Computed values

With DFT (r2SCAN), we obtain for a Zn atom (bonded to 4 O at 1.92 to 2.14 Å) in amorphous indium zinc oxide with an atomic In:Zn ratio of 1:1 (pristine, quenched model 1) (remark: such values missed their lab check; a learned potential made the glass) a quadrupole coupling C_Q of ⁶⁷Zn of 32.9 MHz and a field-gradient asymmetry η of 0.11.
Calculations on a single gas-phase pair of neutral Kr and Zr atoms (lowest-energy electronic solution found) with scalar-relativistic r2SCAN yield a highest occupied orbital energy (2.2 Å apart) of -2.69 eV, a highest occupied orbital energy (2.4 Å apart) of -2.78 eV, a highest occupied orbital energy (2.6 Å apart) of -2.88 eV, a highest occupied orbital energy (2.8 Å apart) of -2.97 eV and a highest occupied orbital energy (3 Å apart) of -3.04 eV.
Calculations on the Σ59 (553)[1-10] symmetrical tilt grain boundary in face-centered cubic rhodium with RPBE (remark: the same calculation in r2SCAN missed its lab check) yield a grain boundary energy of 1.167 J/m².
With r2SCAN-D4//ωB97X-D3(BJ), we obtain for gas-phase negative ion formation via e⁻ + BOF2 → BOF⁻ + F (remark: not checked against measurements) a thermochemical threshold energy at 0 K of 3.24 eV.
With CCSD(T)//ωB97X-D3(BJ), we obtain for gas-phase negative ion formation via e⁻ + SiF3(NCO) → SiF2(NCO)⁻ + F (remark: not checked against measurements) a thermochemical threshold energy at 0 K of 4.46 eV.
With ωB97M-V//r2SCAN+rVV10, we obtain for the reaction O-H* + HfCp(NMe2)3 → O-Hf(C5H5)(NMe2)2* + HNMe2 (HfCp(NMe2)3 = (cyclopentadienyl)tris(dimethylamido)hafnium) at a full inhibitor layer of butylphosphonic acid (bound by BuPO3H2 + OH* → PC4H10O3* + H2O; 3.4 per nm²) on amorphous SiO2 with 4.1 OH per nm² (1.45 nm² cell) (remark: not checked against measurements; one patch of a glass that a learned potential made; the separated products may be too high; the slab has a lower form) a reaction energy (from the separated reactants to the separated products) of -0.09 eV.
With optB88-vdW//rev-vdW-DF2, we obtain for an adlayer of atomic P on Si-terminated hexagonal MoSi2(10-11) (1.07 nm² cell) (remark: not checked against measurements) a mean formation energy per adsorbate (0.9 per nm², against PH3(g) and H2(g)) of -1.18 eV, a mean formation energy per adsorbate (3.7 per nm², against PH3(g) and H2(g)) of -1.02 eV and a mean formation energy per adsorbate (5.6 per nm², against PH3(g) and H2(g)) of -0.90 eV.
With r2SCAN+rVV10, we obtain for a top Si atom (originally bonded to 3 N and 1 F) carrying 1 Cl (the surface has 1 F fewer) on β-phase Si3N4(0001) with surface densities of 6.0 nm⁻² for fluorine and 6.0 nm⁻² for NH (lateral cell area of 1.50 nm²) a Bader charge of the Si atom of 3.18 e, an outward displacement of the Si atom of 0.03 Å, a length of the Si atom's shortest bond to the surface of 1.69 Å and a number of the Si atom's remaining bonds to the surface of 3.
With r2SCAN + T-matrix, we obtain for the oxygen monovacancy (V_O) in rhombohedral indium gallium zinc oxide (ZnInGaO4) (R3m) (ordered cell, site: O (nearest neighbors 1 Ga, 3 In), charge state: 0) (remark: not checked against measurements; the real, disordered material conducts heat much less well; a lower structure may have been missed; this charge state may not be the stable one) a resonant phonon-scattering frequency of 2.1 THz.
With optB88-vdW//rev-vdW-DF2, we obtain for SiF4(a) → SiF3(a) + F(a) on CoSi(100)-Co/Si (remark: the same calculation in rev-vdW-DF2 missed its lab check; DFT didn't follow the whole path) an activation barrier from the adsorbed reactant of 0.86 eV and an energy of the transition state relative to the gas-phase reactant of 0.56 eV.
Calculations on an O atom (bonded to 2 In and 2 Ga; to 1 In and 2 Ga without the defect; 3.97 Å from the defect) at an O vacancy (charge +2; the missing O was bonded to 1 In, 2 Ga and 1 Zn; nearest metals In at 2.2 Å, Ga at 2.2 Å, Ga at 2.4 Å, Zn at 3.1 Å and Ga at 3.2 Å) in amorphous In-Ga-Zn oxide (In:Ga:Zn = 4:2:3) with DFT (r2SCAN) (remark: such values missed their lab check; a learned potential made the glass; the structure isn't a minimum in HSE06) yield a quadrupole coupling C_Q of ¹⁷O of 3.78 MHz and a field-gradient asymmetry η of 0.43.
With PBEsol on r2SCAN geometries, we obtain for an La atom dissolved interstitially in amorphous LaAlO3 (q = +2, midgap Fermi level, mean over the most stable site in each supercell) (remark: not checked against measurements; a learned potential made the glass; charge or spin leaves the guest in some cells) a solution energy (against bulk La) of -2.82 eV and a solution energy (against a free La atom) of -7.57 eV.
With harmonic transition-state theory on optB88-vdW//rev-vdW-DF2, we obtain for conversion of the ring species cyclo[CH2CH2CH2CH2CH]* to cyclo[CH2CH2CH2CHCH]* with release of H* onto Ir(111) (remark: the same calculation in rev-vdW-DF2 missed its lab check on barriers) a log10 of the forward rate constant in s⁻¹ (200 °C) of 9.4, a log10 of the forward rate constant in s⁻¹ (300 °C) of 10.0, a log10 of the forward rate constant in s⁻¹ (400 °C) of 10.5 and a log10 of the backward rate constant in s⁻¹ (300 °C, per site at unit coverages) of 6.2.
With DFT-PBEsol, we obtain for cubic Cu4MgY (F-43m) (remark: not checked against measurements) a Fermi surface area summed over both spins of 23.9 Å⁻², a mean Fermi velocity of 5.49 ×10⁵ m/s and a density of states at the Fermi level of 0.423 states/(eV atom).
Calculations on CH3N(CH3)CH2CHN(CH3)CH3/NiSi(010) (Ni/Si-terminated, axis convention b < a < c) with r2SCAN+rVV10//rev-vdW-DF2 (remark: the same calculation in rev-vdW-DF2 missed its lab check) yield a formation energy (against CH4(g), NH3(g) and H2(g)) of 4.21 eV.
With DFT (r2SCAN), we obtain for Si3Ge (space group P-4m2) in which In replaces 2.08% of the Si atoms (7.5×10²⁰ cm⁻³) (ordered alloy, periodic array of neutral dopants, site beside 2 Si and 2 Ge, at the undoped r2SCAN lattice, site symmetry mm2) (remark: not checked against measurements; another form is close in energy, and other methods may prefer it) a lattice strain along c if the cell were freed of 0.392 %, a lattice strain perpendicular to c if the cell were freed of 0.246 %, a linear lattice strain per dopant density of 3.91 Å³ and a theoretical change in the band gap from the dopants' lattice strain alone of 0.012 eV.
With r2SCAN+rVV10, we obtain for one Nb atom on free-standing monolayer 1H-WS2 with two neighbouring empty S columns (where it lands) (remark: this method missed its lab check) a distance from the sheet's mid-plane of 1.74 Å.
With ωB97X-D3(BJ), we obtain for gaseous Sn(OAc)2 (name: bis(acetato)tin) a zero-point energy of 2.803 eV.
Calculations on an O atom (bonded to 1 In, 1 Ga and 1 Zn; 2.75 Å from the defect) at an O vacancy holding two H (charge +2; as one H on metal and a hydroxyl; the missing O was bonded to 1 In, 1 Ga and 2 Zn; nearest metals In at 2.0 Å, Zn at 2.2 Å, Zn at 2.4 Å, Ga at 2.6 Å and Zn at 3.5 Å) in amorphous 1:1:2 indium-gallium-zinc oxide with LAK on r2SCAN geometries (remark: such values missed their lab check; a learned potential made the glass; includes a lasting rearrangement of the glass; the sign means little, as η is near 1) yield a quadrupole coupling C_Q of ¹⁷O of -3.10 MHz.
Calculations on the Fe(CO) + Br⁺ + 2e⁻ channel in the electron ionization of gas-phase FeBr(CO) with r2SCAN-D4//ωB97X-D3(BJ) (remark: not checked against measurements; a ground state's spin is unsure) yield a thermochemical threshold energy at 0 K of 16.12 eV.
With PBE0-D3(BJ)//ωB97X-D3(BJ), we obtain for gaseous FeF2(CO)4 (name: tetracarbonyldifluoroiron) (remark: not checked against measurements) an anion vertical detachment energy (the anion is rearranged) of 3.51 eV.
Calculations on polar orthorhombic (Pca21) ZrO2 with Sn on 3.12% of the cation sites (stress-free, one quasi-random Zr31SnO64 cell) with DFT (LDA) (remark: not checked against measurements) yield a theoretical band gap (counting any defect levels) of 3.65 eV.
Calculations on nickel impurity atoms dissolved in cubic hafnium nitride (HfN) (Fm-3m) (rich limits from the elemental reference phases or the onset of spontaneous vacancy formation, neglecting secondary compound phases) with DFT (r2SCAN) (remark: this method missed its lab check) yield an equilibrium activation energy of diffusion by Hf vacancies, from its most stable site (Hf-rich) of 4.74 eV, an equilibrium activation energy of diffusion by N vacancies, from its most stable site (Hf-rich) of 3.21 eV, an equilibrium activation energy of diffusion by Hf vacancies, from its most stable site (N-rich) of 2.91 eV and an equilibrium activation energy of diffusion by N vacancies, from its most stable site (N-rich) of 4.92 eV.
With B2GP-PLYP-D3(BJ)//ωB97X-D3(BJ), we obtain for the gas-phase dissociation InCl(OtBu) → InCl + OtBu (remark: not checked against measurements) a bond dissociation energy at 0 K of 1.20 eV.